C interstitial migration in elemental ruthenium (Ru) [P6₃/mmc] (highest-lying saddle-point configuration for carbon migration in the [001] direction, 3-fold coordinated by ruthenium) was studied in DFT (r2SCAN), where its partial charge on carbon from Bader analysis equals -0.63 e and its volume of the C atom's Bader basin equals 7.2 Å³.